DFT results

crystal & system & functional & remark & ⁹¹Zr quadrupole coupling constant C_Q [MHz] \\
\hline
m-ZrO₂ & Cr on the Zr site, charge 0, spin 1, about C1 symmetry, nucleus: Zr with 7 O at 2.06 to 2.28 Å, 3.27 Å from the atom with the most spin & r2SCAN on HSE06 geometries & not checked against measurements & -25.5 \\